Simulation summary

| compound | symmetry | system | theory | adsorption energy of whole CH4 in r2SCAN [eV] |
|---|---|---|---|---|
| orthorhombic Hf2Nb3Al2Si2(101) slab | Pnma, #62 | - | r2SCAN | -0.33 |
| hexagonal Sc5Hf3(10-10) slab | P-6m2, #187 | - | r2SCAN | -0.21 |
| orthorhombic ScIrGa(210) slab | Pnma, #62 | - | r2SCAN | -0.24 |
| monoclinic Er11Ni8Bi11(001) slab | C2, #5 | - | r2SCAN | -0.20 |
| orthorhombic La3RuPt2In3(230) slab | Pnma, #62 | - | r2SCAN | -0.23 |
| monoclinic Sc11Ni8Bi11(001) slab | C2, #5 | - | r2SCAN | -0.18 |
| orthorhombic IrPt4Cu9Ga2(041) slab | Cmmm, #65 | - | r2SCAN | -0.08 |
| Y5Ni3 | Cmcm | (010) surface | r2SCAN | -0.10 |
| hexagonal Ca5P3(0001) slab | P63/mcm, #193 | - | r2SCAN | -0.25 |
| hexagonal Ta4Fe3(0001) slab | P6/mmm, #191 | - | r2SCAN | -0.17 |
| HfTi4O10 | P-421m | (100) surface | r2SCAN | -0.24 |
| rhombohedral HfWC2(10-14) slab | R-3m, #166 | - | r2SCAN | -0.20 |
| Li8ThO6 | R-3 | (0001) surface | r2SCAN | -0.09 |
| orthorhombic ErPdGa2(010) slab | Cmcm, #63 | - | r2SCAN | -0.30 |
| monoclinic ordered Hf0.5Ti0.5O2(11-1) slab | P2/c, #13 | - | r2SCAN | -0.12 |
| La3NiAlS7 | P63 | (10-10) surface | r2SCAN | -0.21 |
| monoclinic Ni12In6TaTe12(010) slab | P21/m, #11 | - | r2SCAN | -0.47 |
| tetragonal K2ZnO2(110) slab | I4/mmm, #139 | - | r2SCAN | -0.12 |
| monoclinic vanadium(III) sulfide (V2S3) | P21/m, #11 | (10-1) facet | r2SCAN | -0.08 |
| orthorhombic HfNiP(210) slab | Pnma, #62 | - | r2SCAN | -0.32 |
| hexagonal Y2Th3Sn3(10-10) slab | P63/mcm, #193 | - | r2SCAN | -0.10 |
| IrIn31Sb32 | Cm | (30-1) surface | r2SCAN | -0.09 |
| orthorhombic NbNi6IrPt3ZnAl8(1110) slab | Imm2, #44 | - | r2SCAN | -0.31 |
| LaRh2As | Cmcm | (131) surface | r2SCAN | -0.24 |
| monoclinic LuIr4B4(10-1) slab | P2/c, #13 | - | r2SCAN | -0.42 |
| orthorhombic Pd2Th5O12(113) slab | Cmmm, #65 | - | r2SCAN | -0.42 |
| cubic Y2RuCu(111) slab | Fm-3m, #225 | - | r2SCAN | -0.20 |
| orthorhombic Nd7VO4Se8(010) slab | Pbam, #55 | - | r2SCAN | -0.28 |
| RhVO4 | I41md | (100) surface | r2SCAN | -0.54 |
| hexagonal ThPtIn(11-21) slab | P-62m, #189 | - | r2SCAN | -0.24 |
| B20 RhSi | P213 | (100) surface | r2SCAN | -0.12 |
| tetragonal ZrNi8InGa6(114) slab | P4/mmm, #123 | - | r2SCAN | -0.31 |